First-principles data

We ran DFT (r2SCAN) on Tl₂Sc₂Te₃Se [R3̄m] and found that its average volume per atom is 31 Å^3/atom.